DFT results

We ran DFT (r2SCAN) on the (20-1) surface of Cu₄GaAl₃(SO₄)₈ (space group C2/m) and found that its surface energy σ is 0.35 J/m².
We ran a learned potential on Y₂Cu₂In (space group P4/mbm) (pair: Cu In) and found that its energy cost of the most favorable two-atom site exchange from a machine learning interatomic potential, in cells relaxed by that potential and not by DFT is 1.39 eV and its energy above the parent crystal of the most favorable other chemical ordering, from a machine-learning interatomic potential in cells optimized by it and not by DFT (smallest cells, or any if clearly below the parent) is 133 meV/atom.
When Zr4Cu3 (space group I4/mmm) is calculated with DFT (r2SCAN), the bulk modulus K is 117 GPa.
When Ba₂SnGeF₁₂ (space group R-3) (non-spin-polarized) is calculated with DFT (r2SCAN), the density is 5.08 g/cm³ and the E_coh per atom is 4.69 eV/atom.